[HSE06 on r2SCAN geometries] amorphous In-Zn oxide (In:Zn = 2:1), In atom (neighbours O at 2.06, 2.15, 2.17, 2.37 and 2.44 Å; H at 1.81 Å; nearest metal Zn at 3.13 Å; 1.81 Å from the defect) at an O vacancy holding two H (charge 0; as two H on metals; the missing O was bonded to 4 In; nearest metals In at 2.1 Å, In at 2.2 Å, In at 2.7 Å, In at 3.0 Å and In at 3.5 Å) (remark: such values missed their lab check, which had only other elements; a learned potential made the glass; the structure isn't a minimum in HSE06): ¹¹⁵In C_Q = 396 MHz, quadrupole asymmetry parameter η = 0.81